DFT results

| crystal | symmetry | system | theory | result |
|---|---|---|---|---|
| columbium carbide | Fm-3m | diffusion of interstitial magnesium | DFT (r2SCAN) | QTAIM charge of Mg in the ground-state configuration 1.56 e; magnetic moment of Mg in the lowest-energy state 0 μ_B; relaxation volume Ω_rel of the lowest-energy state 18.3 Å³; shortest Mg–C interatomic distance in the most stable configuration 2.01 angstrom; shortest Mg–Nb interatomic distance in the most stable configuration 2.34 angstrom |
| TaTiN2 | I41/amd | diffusion of interstitial magnesium, chemically ordered alloy | DFT (r2SCAN) | QTAIM charge of Mg in the ground-state configuration 1.73 e; magnetic moment of Mg in the lowest-energy state 0 μ_B; relaxation volume Ω_rel of the lowest-energy state 22.3 Å³; shortest Mg–N interatomic distance in the most stable configuration 2.13 angstrom |